Task: estimate the r2SCAN+rVV10 result for Tl$_{2}$SnS$_{3}$ (C2/m).
Answer: E(VB) − E(VB−1) 0.51 eV

Task: estimate the r2SCAN+rVV10 result for CsLiZrCl$_{6}$ (P$\bar{3}$1c).
Answer: E(VB) − E(VB−1) 0.00 eV